H-terminated Si(100)-(2×1) (one H per dimer atom), band of the rock of CH3 bonded to Al (the lower in wavenumber of 2 such; 2 modes per cell) at the reacting site after the step Si-H* + AlMe3 → Si-AlMe2* + CH4, 1.2 nm² supercell | rev-vdW-DF2 (remark: not checked against measurements; the product may have lower forms) | per-cell infrared absorption intensity for light polarized normal to the surface 0.2 km/mol
bare monoclinic HfO2(-111), band of the antisymmetric Hf-O stretch of O bonded to three Hf (mixed with the antisymmetric Hf-O stretch of O bonded to two Hf; skeletal bend at Hf bonded to seven O; one mode per cell) at the reacting site after the step HfCl3* → HfCl2* + Cl* (earlier: HfCl4 dissociates at its bond to Cl), 1.3 nm² cell | r2SCAN+rVV10 (remark: not checked against measurements; the product may have lower forms; less sure, as it couples to atoms that were held) | per-cell infrared absorption intensity for light polarized normal to the surface 2.1 km/mol
a-InGaZnO4 with 6.9 surface OH sites per nm², band of the bend of OH bonded to Ga (mixed with the bend of OH bonded to Ga and Hf; the lower in wavenumber of 2 such; one mode per cell) at the reacting site after the step O-HfCl3* + H2O → O-HfCl2(OH)* + HCl (earlier: HfCl4 binds at O-H and loses Cl as HCl), 1.2 nm² supercell | rev-vdW-DF2 (remark: not checked against measurements; one small patch, and a learned potential made the glass; other bonds also changed, which the equation doesn't show; the product may have lower forms) | per-cell infrared absorption intensity for light polarized normal to the surface 0.1 km/mol
β-Si3N4(0001) with 6.0 NH2 and 6.0 NH per nm², band of the scissor of NH2 bonded to Si (the higher in wavenumber of 2 such; one mode per cell) at the reacting site before the step N-HfCl(NH2)2* + NH3 → N-Hf(NH2)3* + HCl (earlier: HfCl4 binds at N-H and loses Cl as HCl, then NH3 replaces the grafted group's Cl with NH2, releasing HCl (twice)), 1.5 nm² cell | r2SCAN+rVV10 (remark: not checked against measurements) | per-cell infrared absorption intensity for light polarized normal to the surface 23 km/mol
clean Ru(0001) surface, band of the C-H stretch of CH3 bonded to N (the higher in wavenumber of 2 such; 2 modes per cell) at the reacting site before the step NMe2* → NMe* + CH3* (earlier: NMe2 is adsorbed alone), 1.0 nm² supercell | rev-vdW-DF2 (remark: not checked against measurements) | per-cell infrared absorption intensity for light polarized normal to the surface 47 km/mol
clean Ir(111) surface, band of the skeletal bend at C bonded to three C (mixed with the skeletal bend at CH bonded to two C and Ir; skeletal bend at CH bonded to two C and Pt; one mode per cell) at the reacting site after the step Pt(MeCp)Me3 → Pt(MeCp)Me2* + Me*, 1.0 nm² supercell | PBEsol (remark: not checked against measurements; other bonds also changed, which the equation doesn't show; the product may have lower forms) | per-cell infrared absorption intensity for light polarized normal to the surface 0.2 km/mol
a-SiO2 with 4.1 surface OH sites per nm², band of the scissor of CH2 bonded to two C (2 modes per cell) at the reacting site after the step O-H* + SiMe3(NC4H8) → O-SiMe2(NC4H8)* + CH4, 1.5 nm² supercell | rev-vdW-DF2 (remark: not checked against measurements; one small patch, and a learned potential made the glass; the product may have lower forms) | per-cell infrared absorption intensity for light polarized normal to the surface 0.0 km/mol
hydroxylated α-Al2O3(0001) with a bridging OH density of 15.3 nm⁻², band of the O-H stretch of weakly hydrogen-bonded OH bonded to two Al (one mode per cell) at the reacting site after the step O-SiMe3* + TiCl4 → O-TiCl3* + SiMe3Cl (earlier: SiMe3(NMe2) binds at O-H and loses NMe2 as HNMe2), 1.4 nm² supercell | r2SCAN+rVV10 (remark: not checked against measurements; the product may have lower forms) | per-cell infrared absorption intensity for light polarized normal to the surface 46 km/mol
bare TiN(100), band of the rock of CH3 bonded to Si (the highest in wavenumber of 3 such; 3 modes per cell) at the reacting site after the step SiMe3Cl → SiMe3* + Cl*, 1.2 nm² supercell | r2SCAN+rVV10 (remark: not checked against measurements; the product may have lower forms) | per-cell infrared absorption intensity for light polarized normal to the surface 75 km/mol
clean Cu(111) surface, band of the rock of CH3 bonded to N (the 3rd highest in wavenumber of 3 such; one mode per cell) at the reacting site after the step SiMe3(NMe2) → SiMe3* + NMe2*, 0.9 nm² supercell | r2SCAN+rVV10 (remark: not checked against measurements; the product may have lower forms) | per-cell infrared absorption intensity for light polarized normal to the surface 0.0 km/mol
bare wurtzite ZnO(10-10), band of the symmetric Mo-O stretch of O bonded to Mo and three Zn (mixed with the Zn-O stretch of O bonded to Mo and three Zn; one mode per cell) at the reacting site after the step MoO2Cl2 → MoO2Cl* + Cl*, 1.3 nm² cell | r2SCAN+rVV10 (remark: not checked against measurements; the product may have lower forms) | per-cell infrared absorption intensity for light polarized normal to the surface 49 km/mol
Ge(100)-(2×1) surface made up of H–Ge–Ge–SH dimers with all SH groups on one side of the row, band of the bend of SH bonded to Ge (the higher in wavenumber of 2 such; one mode per cell) at the reacting site before the step S-H* + SiMe3(NMe2) → S-SiMe3* + HNMe2, 1.3 nm² supercell | PBEsol (remark: not checked against measurements) | per-cell infrared absorption intensity for light polarized normal to the surface 0.5 km/mol
bare Rh(111), band of the C-C stretch of CH3 bonded to C (one mode per cell) at the reacting site before the step Et* + H* → C2H6 (earlier: C2H6 dissociates at a bond to H), 1.0 nm² cell | r2SCAN+rVV10 (remark: not checked against measurements) | per-cell infrared absorption intensity for light polarized normal to the surface 0.3 km/mol
clean Al(111) surface, band of the symmetric C-H stretch of CH3 bonded to Si (3 modes per cell) at the reacting site after the step SiMe3(NMe2) → SiMe3* + NMe2*, 1.1 nm² supercell | rev-vdW-DF2 (remark: not checked against measurements; the product may have lower forms) | per-cell infrared absorption intensity for light polarized normal to the surface 14 km/mol
clean Si0.5Ge0.5(001)-2×1, band of the antisymmetric B-H stretch of BH2 bonded to Si (one mode per cell) at the reacting site after the step BH3(g) → BH2* + H* (at the two atoms of one dimer (bare Si and bare Si)), 2.5 nm² cell | rev-vdW-DF2 (remark: not checked against measurements; the product may have lower forms) | per-cell infrared absorption intensity for light polarized normal to the surface 0.1 km/mol
bare Mo(110), band of the W-F stretch of F bonded to Mo and W (2 modes per cell) at the reacting site after the step WF6 → WF5* + F*, 1.1 nm² cell | rev-vdW-DF2 (remark: not checked against measurements; the product may have lower forms) | per-cell infrared absorption intensity for light polarized normal to the surface 4.3 km/mol